1. the reaction BH2OH* → BHOH* + H* on Ru(0001): RPBE//rev-vdW-DF2 (remark: the top lies below the separated reactants or products) activation energy (E$_{a}$) relative to the adsorbed reactant state -0.05 eV, transition-state level on the energy profile, with the gas-phase reactant as zero -1.40 eV
2. the reaction Mo(C2H5)F4* → Mo(C2H4)F4* + H* on Mo(110): RPBE//rev-vdW-DF2 activation energy (E$_{a}$) relative to the adsorbed reactant state 0.60 eV
3. direct dissociation of SiC* to adsorbed C and adsorbed Si over Ir(211): RPBE//rev-vdW-DF2 activation energy (E$_{a}$) relative to the adsorbed reactant state 0.30 eV
4. Rh(CH$_{2}$CHCH$_{2}$)$_{3}$* dissociation to Rh(CH$_{2}$CHCH$_{2}$)$_{2}$(CH$_{2}$CHCH)* + H* on H/Rh(111) with an initial coverage of 5.1 H atoms/nm², periodic surface cell of 1.57 square nanometres: RPBE//rev-vdW-DF2 (remark: the reactant is unbound in this method, so this means little) activation energy (E$_{a}$) relative to the adsorbed reactant state 0.88 eV
5. elementary step C$_{2}$H$_{6}$* → C$_{2}$H$_{5}$* + H* over the silicon-terminated (021) facet of C49-phase TiSi$_{2}$ (axis convention a < c < b): rev-vdW-DF2 (remark: this method missed its lab check) activation energy (E$_{a}$) relative to the adsorbed reactant state 1.48 eV, transition-state level on the energy profile, with the gas-phase reactant as zero 1.27 eV
6. decomposition of adsorbed CH$_{3}$CH to adsorbed CH$_{3}$ and adsorbed CH on the W(110) surface: RPBE//rev-vdW-DF2 activation energy (E$_{a}$) relative to the adsorbed reactant state 0.87 eV